Simulation summary

compound  space group  method  result
ZnNiPdO4  Imma, no. 74  r2SCAN+U  mean Bader basin volume (Zn) 11.0 Å³; mean Bader basin volume (Ni) 8.5 Å³; mean Bader basin volume (Pd) 10.8 Å³; mean Bader basin volume (O) 11.3 Å³
HgCdS2  Pna21, no. 33  r2SCAN+rVV10  mean Bader basin volume (Hg) 25.1 Å³; mean Bader basin volume (Cd) 20.5 Å³; mean Bader basin volume (S) 27.8 Å³
FeIrAl2  Fm-3m, no. 225  DFT-r2SCAN  mean Bader basin volume (Fe) 14.5 Å³; mean Bader basin volume (Ir) 27.1 Å³; mean Bader basin volume (Al) 4.6 Å³
La8As3PTe4  R-3m, no. 166  r2SCAN+rVV10  mean Bader basin volume (La) 23.8 Å³; mean Bader basin volume (As) 35.5 Å³; mean Bader basin volume (P) 33.8 Å³; mean Bader basin volume (Te) 42.4 Å³
CeSiI  P-3m1, no. 164  r2SCAN+rVV10  mean Bader basin volume (Ce) 22.0 Å³; mean Bader basin volume (Si) 21.2 Å³; mean Bader basin volume (I) 44.8 Å³
SrRhC2  Amm2, no. 38  DFT-r2SCAN  mean Bader basin volume (Sr) 17.5 Å³; mean Bader basin volume (Rh) 20.2 Å³; mean Bader basin volume (C) 12.2 Å³
Cu4GeP10  R3m  DFT-r2SCAN  mean Bader basin volume (Cu) 15.6 Å³; mean Bader basin volume (Ge) 21.8 Å³; mean Bader basin volume (P) 18.6 Å³
Fe19Ge12  C2  DFT-r2SCAN  mean Bader basin volume (Fe) 11.3 Å³; mean Bader basin volume (Ge) 16.5 Å³
Sc5Ni2Cu  I4/mcm  DFT-r2SCAN  mean Bader basin volume (Sc) 13.4 Å³; mean Bader basin volume (Ni) 25.1 Å³; mean Bader basin volume (Cu) 30.3 Å³
Cs3GeSe3  C2/c, no. 15  r2SCAN+rVV10  mean Bader basin volume (Cs) 38.6 Å³; mean Bader basin volume (Ge) 17.5 Å³; mean Bader basin volume (Se) 41.3 Å³
Cu3Au4Al2  C2/m  DFT-r2SCAN  mean Bader basin volume (Cu) 12.2 Å³; mean Bader basin volume (Au) 21.2 Å³; mean Bader basin volume (Al) 6.4 Å³
CaLaIrCu  Amm2, no. 38  DFT-r2SCAN  mean Bader basin volume (Ca) 14.7 Å³; mean Bader basin volume (La) 24.8 Å³; mean Bader basin volume (Ir) 32.6 Å³; mean Bader basin volume (Cu) 23.2 Å³
Zr3Ni2RhZn3  P-62m, no. 189  DFT-r2SCAN  mean Bader basin volume (Zr) 14.2 Å³; mean Bader basin volume (Ni) 17.5 Å³; mean Bader basin volume (Rh) 19.4 Å³; mean Bader basin volume (Zn) 15.1 Å³
Ti3In  I4/mmm  DFT-r2SCAN  mean Bader basin volume (Ti) 15.4 Å³; mean Bader basin volume (In) 26.8 Å³
Ba2LaAlSe5  Cmc21, no. 36  r2SCAN+rVV10  mean Bader basin volume (Ba) 27.1 Å³; mean Bader basin volume (La) 22.0 Å³; mean Bader basin volume (Al) 6.8 Å³; mean Bader basin volume (Se) 38.0 Å³
Ir2AgB2  I4/mmm, no. 139  DFT-r2SCAN  mean Bader basin volume (Ir) 17.0 Å³; mean Bader basin volume (Ag) 15.8 Å³; mean Bader basin volume (B) 5.3 Å³
Sr2P7Cl  C2/c, no. 15  r2SCAN+rVV10  mean Bader basin volume (Sr) 19.6 Å³; mean Bader basin volume (P) 24.4 Å³; mean Bader basin volume (Cl) 31.9 Å³
Sc4NiRh2  R-3m, no. 166  DFT-r2SCAN  mean Bader basin volume (Sc) 11.8 Å³; mean Bader basin volume (Ni) 18.8 Å³; mean Bader basin volume (Rh) 31.1 Å³
Ba3InAlSi2  Imm2, no. 44  DFT-r2SCAN  mean Bader basin volume (Ba) 31.5 Å³; mean Bader basin volume (In) 33.3 Å³; mean Bader basin volume (Al) 19.2 Å³; mean Bader basin volume (Si) 41.4 Å³
TiTaNb6  Amm2, no. 38  DFT-r2SCAN  mean Bader basin volume (Ti) 11.9 Å³; mean Bader basin volume (Ta) 20.0 Å³; mean Bader basin volume (Nb) 18.6 Å³
SrAu8Bi3  R3m, no. 160  DFT-r2SCAN  mean Bader basin volume (Sr) 17.7 Å³; mean Bader basin volume (Au) 21.1 Å³; mean Bader basin volume (Bi) 25.4 Å³
Sc6Ag3Zn  P21/m, no. 11  DFT-r2SCAN  mean Bader basin volume (Sc) 13.6 Å³; mean Bader basin volume (Ag) 31.1 Å³; mean Bader basin volume (Zn) 30.0 Å³
BaF3  P21/m, no. 11  DFT-r2SCAN  mean Bader basin volume (Ba) 22.3 Å³; mean Bader basin volume (F) 13.1 Å³
NaPuW2O8  I-4, no. 82  r2SCAN+U  mean Bader basin volume (Na) 8.3 Å³; mean Bader basin volume (Pu) 17.4 Å³; mean Bader basin volume (W) 10.0 Å³; mean Bader basin volume (O) 14.3 Å³